Compound; Symmetry; System; Functional; Remark; Result
tetragonal sodium erbium oxide (NaErO2); I41/amd, tetragonal; -; SevenNet-l3i5 (machine-learned potential); -; "second-order elastic constant C44 61.97 GPa; polycrystalline Poisson's ratio ν (Hill average) 0.252; longitudinal acoustic velocity (polycrystalline average) 5.210 km/s; v_t (polycrystal) 3.000 km/s; elastic Debye temperature θ_D 416.4 K"
monoclinic barium beryllium tin oxide (BaBeSnO4); Cm, monoclinic; -; LDA; -; average volume per atom 15.2 Å3/atom
gallium nitride (GaN); -; shear strain of +1.5% between the [0001] and [1-100] directions; LDA; -; "strain energy 0.737 meV atom⁻¹; shearing stress 1.359 GPa"
monoclinic Au2CdSiSe2Te2; C2, monoclinic; -; SCAN+rVV10; -; average electron effective mass 0.21 m_e
tetragonal HfZr2Cu intermetallic; P4/mmm, tetragonal; +1.6% (001) biaxial strain, out-of-plane dimension fixed; r²SCAN; -; "mean nearest-neighbour (NN) spacing 2.955 Å; shortest bond length from Cu to its first coordination sphere 2.883 Å; maximum first-shell bond length around copper 3.222 Å"
orthorhombic Pb6S2Te3Se; Amm2, orthorhombic; -; HSE; -; mean bond length at the Te site for 6-fold coordination 3.208 Å
trigonal lanthanum iridium cobalt oxide (LaIrCoO6); P312, trigonal; -; GGA-PBEsol; -; "average DOS within approximately ±0.2 eV of the Fermi level 0.501 states/eV per atom; DOS spin polarization near E_F 8.23 %; maximum site-projected spin moment 0.711 μ_B"
hexagonal ScIr2Al3 intermetallic; P6/mmm, hexagonal; -; GGA-PBEsol; -; "bulk resistivity × MFP, basal plane 14.15 10⁻¹⁶ Ω m²; ρλ along the c-axis 8.248 10⁻¹⁶ Ω m²; polycrystalline Poisson's ratio ν (Hill average) 0.281; longitudinal acoustic velocity (polycrystalline average) 5.537 km/s; v_t (polycrystal) 3.057 km/s; elastic Debye temperature θ_D 401.9 K"
orthorhombic barium cadmium fluoride (BaCdF4); Cmc21, orthorhombic; cell parameters taken from BaMgF4; HSE; -; calculated minimum direct band gap 6.549 eV
monoclinic Sr3Ca3Pt3AgAu2; C2, monoclinic; -; HSE; -; average volume per atom 26.6 Å3/atom
wurtzite Si0.5Ge0.5; P63mc, hexagonal; at 1 GPa; MS0; -; average volume per atom 20.9 Å3/atom
rhombohedral magnesium tin oxide (MgSnO3); R32, rhombohedral; -; r²SCAN; without LO-TO splitting; highest optical phonon frequency at Γ 666 cm⁻¹